rhombohedral CaZrO3 (R3c, No. 161), temperature: 600, mass of: Ca, mass: 127.3 by Boltzmann equation in r²SCAN, with Ca's mass set to 127.3 => average lattice thermal conductivity at 600 K (BTE, r2SCAN) with the atomic mass of one element changed 3.75 W/m·K, lattice thermal conductivity along the most conductive direction at 600 K (BTE, r2SCAN, atomic mass of one element changed) 3.77 W/m·K, lattice thermal conductivity along the least conductive direction at 600 K (BTE, r2SCAN, one element's atomic mass modified) 3.72 W/m·K, r2SCAN-BTE phonon thermal conductivity anisotropy factor (highest/lowest direction) at 600 K after changing the atomic mass of one element 1.01, mean phonon thermal conductivity of the isotopically pure crystal at 600 K from the Boltzmann transport equation in r2SCAN, with the mass of one element altered 3.77 W/m·K, average phonon linewidth-to-frequency ratio at 600 K from the r2SCAN Boltzmann transport equation with the mass of one element modified 5.57 %